DFT results

When Sc3AsS2 (10-10) in P-3m1 (6.4 Å thick layer) is calculated with v2-sregTM, the D(E) averaged from about 0.2 eV below to about 0.2 eV above EF is 0.526 states/eV per atom. When Sr2MgAg (110) in P4/mmm (5.5 Å thick layer) is calculated with HSE03+SOC (remark: doubtful), the D(E) averaged from about 0.2 eV below to about 0.2 eV above EF is 0.973 states/eV per atom. When Mg3Y3IrPt2 in P-62m is calculated with DFT (LDA), the D(E) averaged from about 0.2 eV below to about 0.2 eV above EF is 0.636 states/eV per atom. When RbAgGaF6 in C2 is calculated with DFT-HSE06, the D(E) averaged from about 0.2 eV below to about 0.2 eV above EF is 0.571 states/eV per atom. We ran DFT-HSE06 on CuAl8 in I4/mmm and found that its D(E) averaged from about 0.2 eV below to about 0.2 eV above EF is 0.278 states/eV per atom. When MnPd4 in I4/m is calculated with DFT-PBEsol (remark: not the ground state), the D(E) averaged from about 0.2 eV below to about 0.2 eV above EF is 1.136 states/eV per atom, the spin polarization near the Fermi level is 18.43 %, the arithmetic mean of the Voigt and Reuss shear moduli is 58.41 GPa, the Hill Young's modulus EH is 158.2 GPa, the elastic tensor component C11 is 247.8 GPa and the elastic tensor component C12 is 137.5 GPa. We ran HSE03 on CoNiSi (110) in Pnma (4.4 Å thick layer) and found that its D(E) averaged from about 0.2 eV below to about 0.2 eV above EF is 0.263 states/eV per atom, its spin polarization near the Fermi level is 45.94 % and its maximum local spin moment is 1.890 Bohr magnetons. When Ti2Si in P-62m is calculated with OFR2, the D(E) averaged from about 0.2 eV below to about 0.2 eV above EF is 0.570 states/eV per atom. When CoNi2Al2 in I4/mmm is calculated with HISS (remark: doubtful), the D(E) averaged from about 0.2 eV below to about 0.2 eV above EF is 0.213 states/eV per atom. When PuRu (110) in Pm-3m (4.7 Å thick layer) is calculated with WC (remark: doubtful), the D(E) averaged from about 0.2 eV below to about 0.2 eV above EF is 2.803 states/eV per atom, the spin polarization near the Fermi level is 71.05 % and the maximum local spin moment is 4.549 Bohr magnetons. We ran v2-sregTM on an ultrathin sheet of MoReS3Se in P2/m (number of layers: 2) and found that its D(E) averaged from about 0.2 eV below to about 0.2 eV above EF is 0.518 states/eV per atom. When the (001) surface of YRuO4 in P21/c (3.6 Å film) is calculated with HISS+SOC, the D(E) averaged from about 0.2 eV below to about 0.2 eV above EF is 0.306 states/eV per atom. We ran DFT-HSE06 on Y2CuAs2 in P63/mmc (remark: doubtful) and found that its D(E) averaged from about 0.2 eV below to about 0.2 eV above EF is 0.301 states/eV per atom. When Ti3Sn in I4/mmm is calculated with r²SCAN+D3(BJ), the D(E) averaged from about 0.2 eV below to about 0.2 eV above EF is 1.017 states/eV per atom and the average Fermi velocity is 2.462 10⁵ m/s. When YZn2Ga2 in P4/nmm is calculated with DFT-HSE06, the D(E) averaged from about 0.2 eV below to about 0.2 eV above EF is 0.196 states/eV per atom. We ran DFT-r2SCAN on YRh2Zn2 (100) in P4/mbm (18.0 Å thick layer) and found that its D(E) averaged from about 0.2 eV below to about 0.2 eV above EF is 0.365 states/eV per atom.